According to LAK ΔSCF on r2SCAN geometries, a Ga atom (neighbours O at 1.85, 1.85, 1.87 and 1.87 Å; nearest metal Ga at 2.89 Å) in non-crystalline Ga₂O₃ (quenched structure 1, no defects) (remark: not checked against measurements; a learned potential made the glass) has a core-level Ga 2p binding-energy shift (relative to its element's mean in the defect-free film) of 0.29 eV.

At the r2SCAN ΔSCF level, the nearest metal to an H on metal at an O vacancy holding one H (charge -1; with two electrons trapped on metals) in InGaZnO₄ in a low-density amorphous state at 5.53 g/cm³ (remark: not checked against measurements; a learned potential made the glass; without the cell's charged background, about 0.2 eV higher per unit of positive charge; some sites may ionize in a larger cell; some sites aren't minima in HSE06; some sites include a lasting rearrangement of the glass; most sites are probably less stable than at charge +1) shows a core-level Ga 2p binding-energy shift (relative to its element's mean in the defect-free film, mean over 14 sites where that is Ga) of -0.02 eV, a core-level Ga 2p binding-energy shift (relative to its element's mean in the defect-free film, lowest of 14 sites where that is Ga) of -0.44 eV and a core-level Ga 2p binding-energy shift (relative to its element's mean in the defect-free film, highest of 14 sites where that is Ga) of 0.83 eV.

According to LAK ΔSCF on r2SCAN geometries, a Ga atom (neighbours O at 1.81, 1.87 and 1.87 Å; H at 1.60 Å; nearest metal Zn at 3.04 Å; 1.6 Å from the defect) at an O vacancy holding two H (charge +2; as one H on metal and a hydroxyl; the missing O was bonded to 2 In, 1 Ga and 1 Zn; nearest metals Ga at 1.8 Å, In at 2.2 Å, Zn at 2.5 Å, In at 2.5 Å and In at 3.6 Å) in amorphous mixed oxide of indium, gallium and zinc in the atomic proportions 2:3:1 (remark: not checked against measurements; a learned potential made the glass; without the cell's charged background, about 0.2 eV higher per unit of positive charge) has a core-level Ga 2p binding-energy shift (relative to its element's mean in the defect-free film) of 0.16 eV.

At the LAK ΔSCF on r2SCAN geometries level, a Ga atom (neighbours O at 1.84, 1.85, 1.98 and 2.28 Å; H at 1.60 Å; nearest metal Ga at 3.03 Å; 1.6 Å from the defect) at an O vacancy holding one H (charge +1; as H on metal; the missing O was bonded to 3 Ga; nearest metals Ga at 1.8 Å, Ga at 2.0 Å, Ga at 2.2 Å, Ga at 3.1 Å and Zn at 3.1 Å) in amorphous mixed oxide of indium, gallium and zinc in the atomic proportions 1:4:1 (remark: not checked against measurements; a learned potential made the glass; without the cell's charged background, about 0.2 eV higher per unit of positive charge) shows a core-level Ga 2p binding-energy shift (relative to its element's mean in the defect-free film) of 0.21 eV.

According to LAK ΔSCF on r2SCAN geometries, a Ga atom (with a share of the trapped electrons; neighbours O at 1.86, 1.93 and 1.96 Å; nearest metal In at 2.70 Å; 1.8 Å from the defect) at an O vacancy (charge 0; the missing O was bonded to 3 In and 1 Ga; nearest metals Ga at 1.8 Å, In at 2.0 Å, In at 2.4 Å, In at 2.5 Å and Ga at 3.5 Å) in amorphous mixed oxide of indium, gallium and zinc in the atomic proportions 2:1:2 (remark: not checked against measurements; a learned potential made the glass) has a core-level Ga 2p binding-energy shift (relative to its element's mean in the defect-free film) of -0.25 eV.

At the HSE06 ΔSCF level, a Ga atom (bonded to 5 O at 1.83 to 2.06 Å; 4.8 Å into the amorphous InGaZnO4 from the interface) in a stack of amorphous SiO2 on amorphous InGaZnO4 (model 2) (remark: atoms' shifts narrowly missed their lab check; one small model of the interface) shows a core-level Ga 2p binding-energy shift (relative to the mean line inside the amorphous InGaZnO4) of 0.20 eV.

At the r2SCAN ΔSCF level, the Si_As–Hᵢ center in GaAs (gallium arsenide) (charge 0, atom: Ga with 1 Si at 2.38 Å and 3 As at 2.46 Å, 2.4 Å from the defect) (remark: such values missed their lab check, which had only other elements; one k-point can split like atoms by about 0.3 eV) shows a core-level Ga 2p binding-energy shift (relative to the perfect crystal) of -0.30 eV, an initial-state part of the Ga 2p shift (relative to the perfect crystal) of -0.25 eV and a final-state (screening) part of the Ga 2p shift (relative to the perfect crystal) of -0.05 eV.

At the HSE06 ΔSCF on r2SCAN geometries level, the Hᵢ–Hᵢ center in GaN (gallium nitride) (charge 0, atom: Ga with 4 N at 1.93 to 1.99 Å, 1.9 Å from the defect) (remark: such values missed their lab check, which had only other elements) shows a core-level Ga 2p binding-energy shift (relative to the perfect crystal) of 0.08 eV.